Calculated properties

Crystal	Space group	Case	Functional	Remark	Result
4H-SiC	-	nearest-neighbor Ge_Si–Va_C pair, 4H polytype, charge -1, spin 1/2, on the hexagonal site of C and the hexagonal site of Si, about C1 symmetry	DD-PBE0 on HSE06 geometries	-	total carbon spin population 0.31 electrons; total germanium spin population 0.08 electrons; total silicon spin population 0.61 electrons
adsorbed MoOCl₄ on Mo(110) with preadsorbed CH₃ at 7.1 per nm²	-	1.12 nm² cell	optB88-vdW//rev-vdW-DF2	the same calculation in rev-vdW-DF2 missed its lab check on clean surfaces; the layer rearranges into a higher form than its reference, and a lower one may exist	energy of adsorption (negative = exothermic) -2.98 eV
amorphous InGaZnO4 of low density (5.53 g/cm³)	-	O atom (neighbours In at 2.11 Å (which has 6 O), In at 2.16 Å (6 O), In at 2.17 Å (6 O), In at 2.21 Å (6 O)), defect-free, quenched sample 6	HSE06 ΔSCF on r2SCAN geometries	not checked against measurements; a learned potential made the glass	O 1s BE shift vs. mean O BE of the defect-free film -0.11 eV
bulk crystalline LaF₃	P-3c1	etch reaction LaF3(s) + H2(g) → LaHF2(g) + HF(g)	RPBE//r2SCAN+rVV10	only r2SCAN+rVV10 has a lab check's verdict	ΔE_rxn per atom removed (overall reaction) 4.78 eV
an interstitial H2 molecule in amorphous Ga-Zn oxide (Ga:Zn = 5:1)	-	mean over sites beside voids	r2SCAN + transition-state theory	a learned potential made the glass; not checked against measurements	log10 of the hop frequency (s⁻¹) of H₂ over its lowest migration barrier at 100 °C, q = 0 -0.5; log10 of the hop frequency (s⁻¹) of H₂ over its lowest migration barrier at 250 °C, q = 0 3.1; log10 of the hop frequency (s⁻¹) of H₂ over its lowest migration barrier at 400 °C, q = 0 5.1
V_O + F near the interface of a-Al₂O₃ on a-InGaZn₄O₇	-	0.2 Å into the amorphous InGaZn4O7 from interface 2	r2SCAN	one site in one model; a lower structure may be missing; includes a wider rearrangement of the stack; not checked against measurements	binding energy of F relative to a free F atom (positive if bound), Fermi level at the VBM of amorphous InGaZn₄O₇ 4.68 eV; E_b(F) at E_F = midgap of a-InGaZn₄O₇ (vs. free F atom, E_b > 0 means bound) 5.34 eV; fluorine binding energy (positive when bound, relative to the free atom) for E_F at the bottom of the conduction band of amorphous InGaZn₄O₇ 6.00 eV
clean Si(111)-2×2 with adatoms	-	band of the bend of SiH bonded to four Si (2 modes per cell) at the reacting site after the step BH3(g) → BH2* + H* (at an adatom and the nearest rest atom (bare Si and bare Si)), 1.5 nm² cell	PBEsol	not checked against measurements; the product may have lower forms; rough, from few k-points	in-plane IR intensity per cell (x + y) 590 km/mol
C	Fd3̄m	Wᵢ defect, neutral, 1e20 defects/cm³	HSE06 (partly with r2SCAN force constants) + T-matrix and Boltzmann transport	the same calculation in r2SCAN missed its lab check; from a small supercell, whose images affect the defect strongly	avg. phonon-defect relaxation rate 1/τ_def (f = 4 THz) 44 ns⁻¹; avg. phonon-defect relaxation rate 1/τ_def (f = 6 THz) 1000 ns⁻¹; avg. phonon-defect relaxation rate 1/τ_def (f = 8 THz) 130 ns⁻¹; avg. phonon-defect relaxation rate 1/τ_def (f = 12 THz) 77 ns⁻¹; avg. phonon-defect relaxation rate 1/τ_def (f = 16 THz) 180 ns⁻¹; avg. phonon-defect relaxation rate 1/τ_def (f = 24 THz) 170 ns⁻¹